Simulation summary

| formula | symmetry | theory | reflectance (450 nm) [%] | reflectance (550 nm) [%] | reflectance (633 nm) [%] | reflectance (650 nm) [%] |
|---|---|---|---|---|---|---|
| Cu5Ga3 | Cmcm | r2SCAN | 66 | 70 | 70 | 70 |
| PdSi2 | Cmce | r2SCAN | 53 | 48 | 49 | 48 |
| BiSn4Te7 | P-3m1 | r2SCAN+rVV10 | 59 | 55 | 57 | 57 |
| TiMnRh2 | Fm-3m | r2SCAN | 57 | 56 | 54 | 55 |
| BaMgRhAl2 | P4/mmm | r2SCAN | 49 | 44 | 42 | 42 |
| Sc2Ti2Ge2C | I4/mmm | r2SCAN | 46 | 47 | 47 | 47 |
| La4NS3 | I4/mmm | r2SCAN | 18 | 8 | 27 | 37 |
| Cu3Mn4ThO12 | Im-3 | r2SCAN+U | 21 | 16 | 17 | 17 |
| Sc2ZnAs | Amm2 | r2SCAN | 39 | 37 | 33 | 33 |
| Ti2RuAl3 | P6_3/mmc | r2SCAN | 52 | 54 | 59 | 61 |
| CuAu4Ga2 | R-3m | r2SCAN | 50 | 68 | 84 | 86 |
| Er2Pd2In | P4/mbm | r2SCAN | 49 | 49 | 53 | 54 |
| PtIn3 | Pnma | r2SCAN | 69 | 69 | 69 | 69 |
| Ba2AgZn3 | Cm | r2SCAN | 60 | 58 | 56 | 56 |
| SrYTe2 | R-3m | r2SCAN+rVV10 | 19 | 12 | 10 | 10 |
| Au5Zn6Ga | Cmmm | r2SCAN | 74 | 75 | 76 | 76 |
| IrAgZn2 | P4/mmm | r2SCAN | 48 | 51 | 54 | 54 |
| ordered Mg0.25Zn0.75 | R-3m | r2SCAN | 79 | 74 | 76 | 76 |
| BaPdZnGa2 | I-4m2 | r2SCAN | 49 | 53 | 63 | 63 |
| Hf4PdAl | I422 | r2SCAN | 49 | 56 | 60 | 62 |
| Mg4Ag5Sn | P4/mmm | r2SCAN | 77 | 78 | 76 | 75 |
| HfNiPd | I4mm | r2SCAN | 38 | 37 | 42 | 44 |
| Y6CuZn5 | Cmmm | r2SCAN | 46 | 47 | 49 | 49 |
| LaMgCoAl2 | P4/mmm | r2SCAN | 47 | 50 | 48 | 47 |